| formula | system | method | remark | result |
|---|---|---|---|---|
| gaseous RhCl3 | - | ωB97M-V//PBE0-D3(BJ) | a ground state's spin is unsure | singlet → triplet spin-state energy ΔE 3.2 kJ mol⁻¹; energy of the quintet relative to the singlet 36.2 kJ/mol |
| gas-phase reaction GaCl3(CO) → GaCl3 + CO | - | a collision-limit estimate on ωB97M(2)//PBE0-D3(BJ) | not checked against measurements; at the collision or kT/h limit | upper bound on log10(k∞/s⁻¹) at 200 °C 13.0 |
| Cu(100) surface carrying 7.9 adsorbed bromine atoms per nm², with no termination before adsorption | removal of one surface atom as CuBr(g), 1.01 nm^2 surface supercell | r²SCAN+rVV10 | not checked against measurements; an upper bound | lowest-energy removal cost among the sites examined, any ligands taken off the surface 3.88 eV |
| p(2×2)-O/Ir(111) (0.25 ML, fcc hollow) | surface Ir atom (bonded to 9 Ir, and to F of the adsorbate; 1.2 Å below the adsorbate-free surface's top heavy atom) beside reacted hexafluorobutadiene (split into F (on Ir) and C4F5 (on Ir and O)), adsorption density 0.98 nm⁻² | RPBE ΔSCF on r²SCAN+rVV10 geometries | its lab check passed, but had no case like this; other products may be lower | Ir 4f7/2 binding energy (referenced to the Fermi level, calibrated to one measured line) 60.78 eV; ΔBE(Ir 4f7/2) vs. the substrate peak -0.02 eV |